formula; system; method; remark; intrinsic coercive field from the path's steepest slope (forward) [MV/cm]; intrinsic coercive field from the path's steepest slope (backward) [MV/cm]
Y/H co-substituted polar orthorhombic Hf0.5Zr0.5O2, Y at 3.12% of the cation sublattice and H at 1.56% of the anion sublattice; 0 GPa, one Zr16Hf15YO63H quasirandom supercell, spatially uniform +P to −P switching, cross-plane oxygen motion through Pbcm; r2SCAN+rVV10; "this method missed its lab check; real films switch at far lower fields"; 15.1; 15.1
Zn,W-codoped polar orthorhombic ZrO2 (Pca2₁) with 3.12% Zn and 3.12% W on the cation sites; unstressed, a single quasi-random Zr30ZnWO64 supercell, uniform P reversal in which polar and spacer layers trade places; r2SCAN+rVV10; "this method missed its lab check; another path to the same state is lower; real films switch at far lower fields"; 12.2; 11.7
Hf0.5Zr0.5O2 in the polar orthorhombic Pca2_1 phase; biaxially strained (+2%) (101) film, single Hf16Zr16O64 SQS, coherent polarization reversal through the tetragonal structure; DFT-PBEsol; "the same calculation in r2SCAN+rVV10 missed its lab check; the tetragonal structure is distorted; real films switch at far lower fields"; 10.3; 9.9
polar orthorhombic (Pca21) HfO2 with Gd on 6.25% of the cation sites and compensating vacancies on 1.56% of the O sites; (111) film at +3% biaxial strain, one quasi-random Hf30Gd2O63 cell, uniform polarization reversal through the tetragonal structure; DFT-PBEsol; "the same calculation in r2SCAN+rVV10 missed its lab check; the tetragonal structure is no minimum here, so the path may pass by others; real films switch at far lower fields"; 17.9; 3.7
polar orthorhombic (Pca21) HfO2 with Nd on 6.25% of the cation sites and compensating vacancies on 1.56% of the O sites; (001) film at 0% biaxial strain, one quasi-random Hf30Nd2O63 cell, uniform polarization reversal through the tetragonal structure; r2SCAN+rVV10; "this method missed its lab check; the tetragonal structure is distorted; real films switch at far lower fields"; 15.5; 10.9
polar o-HfO2 with 6.25% of the cations replaced by Tb and 1.56% of the O sites left vacant as compensation; unstressed, a single quasi-random Hf30Tb2O63 supercell, uniform P reversal in which polar and spacer layers trade places; r2SCAN+rVV10; "this method missed its lab check; another path to the same state is lower; real films switch at far lower fields"; 17.1; 14.5
(Be, Hf)-codoped w-AlN with Be on 12.5% and Hf on 12.5% of cation sites; cell relaxed to zero stress, single Al36Be6Hf6N48 SQS, all units switched together via the layered hexagonal phase; DFT-r2SCAN; "the same calculation in r2SCAN+rVV10 missed its lab check; real films switch at far lower fields"; 20.6; 21.5
(Mg, Si)-codoped w-AlN with Mg on 16.7% and Si on 16.7% of cation sites; (0001) layer under equibiaxial strain of -3%, one Al32Mg8Si8N48 special quasi-random cell, domain-wall-free polarity inversion through the h-BN-like layered structure; r2SCAN+rVV10; "this method missed its lab check; real films switch at far lower fields"; 54.4; 55.5
polar o-Hf0.5Zr0.5O2 with 6.25% of the cations replaced by Er and 1.56% of the O sites left vacant as compensation; (111) thin film, in-plane biaxial strain +2%, one Hf15Zr15Er2O63 quasirandom supercell, homogeneous ferroelectric switching along the Pbcm path in which O²⁻ penetrates the cation planes; DFT-r2SCAN; "the same calculation in r2SCAN+rVV10 missed its lab check; real films switch at far lower fields"; 19.1; 17.7